Within r²SCAN, Ti3GaC [Pm-3m] is found to have an incompressibility of 164 GPa.

A (10-10) slab of Zr3InC2 [P63/mmc] was studied in r²SCAN, where its electron work function equals 3.5 eV.

Within r²SCAN+rVV10, Ag4TeSe5 [I4/m] is found to have a computed energy gap of 0.0 eV.

Ti3Mo3B4 [Amm2] was studied in r²SCAN, where its shear modulus equals 183 GPa and its modulus of elasticity in tension equals 442 GPa.

Within Boltzmann equation in r²SCAN, pyrochlore La2Hf2O7 [Fd-3m] is found to have an off-diagonal share of the lattice thermal conductivity at room temperature from r2SCAN Boltzmann transport of 19.81 %, a lattice thermal conductivity anisotropy ratio κ_max/κ_min at room temperature (BTE, r2SCAN) of 1.00, a smallest principal value of the lattice thermal conductivity tensor at room temperature calculated with the r²SCAN functional of 2.92 W/mK, a mean relative spectral width of the phonon modes at room temperature from Boltzmann transport theory at the r²SCAN level of 4.09 % and a directionally averaged lattice thermal conductivity κL at room temperature from the r2SCAN phonon BTE of 2.92 W/mK.

Within r²SCAN, BaPd2InSn [P4/nmm] is found to have a density ρ of 7.87 g/cc, a signed distance to the hull of all other phases (positive above) of 5 meV atom⁻¹, a cohesive energy Ec of 3.89 eV atom⁻¹ and an electronic DOS g(EF) of 0.64 per eV per atom.

Ni7Zn6Ge2 [Fd-3m] was studied in r²SCAN, where its density ρ equals 8.58 g/cc, its signed distance to the hull of all other phases (positive above) equals 22 meV atom⁻¹, its cohesive energy Ec equals 3.51 eV atom⁻¹ and its electronic DOS g(EF) equals 0.41 per eV per atom. As measured, it has a density of 8.35 g/cm³ (filled Ni2Ti type, X-ray density, X-ray diffraction).

AgCrF6 [P-1] was studied in r²SCAN, where its shear modulus equals 16 GPa and its modulus of elasticity in tension equals 42 GPa.

TiNb4Mo3 [P4/mmm] was studied in r²SCAN, where its cell volume per atom equals 17 Å³/atom.

Ti5VC6 [C2/m] was studied in r²SCAN, harmonic, where its upper limit of the r2SCAN phonon spectrum equals 750 cm-1, its minimum r2SCAN phonon frequency at cell-doubling zone-boundary points (negative if imaginary) equals 145 cm-1, its edge wavenumber ratio ν_high/ν_low for the first gap in the r2SCAN lattice vibration spectrum (1 in the absence of a gap) equals 1.06 and its r2SCAN harmonic volumetric specific heat at 298 K equals 2.853 MJ/(m³·K).

Within r²SCANh, ZnAlSbTe [Pmn21] is found to have an electronic part of the relative permittivity (εel) of 8.55, a frequency of the softest optical mode at the Brillouin-zone center of 53 cm-1 and a highest optical phonon frequency for q → 0 including the nonanalytic term of 341 cm-1.

Ho4Sb3Te [Pmmm] was studied in r²SCAN, where its intraband plasma energy at the r2SCAN level equals 3.61 eV, its electrical resistivity of a square nanowire 8 nm wide at room temperature (r2SCAN) equals 38.1 uOhm cm, its electrical resistivity due to phonon scattering at 77 K, calculated with Ziman's formula and the r2SCAN functional equals 3.89 uOhm cm, its Drude relaxation time at room temperature (r2SCAN) equals 18.5 fs, its phonon-limited temperature coefficient of resistivity α (r2SCAN, 300 K) equals 0.348 % per K and its ratio of the largest to the smallest principal resistivity calculated with r2SCAN equals 1.04.